Computed values

[GGA-PBE] PdPtSi in F-43m, Au-for-Pd substitution, 1 in 8: density of states within about 0.4 eV of the Fermi level = 0.429 states/eV per atom
[WC] 6R-calcium disilicide, In-for-Si substitution (site 1 of 2), 1 in 16: density of states within about 0.4 eV of the Fermi level = 0.173 states/eV per atom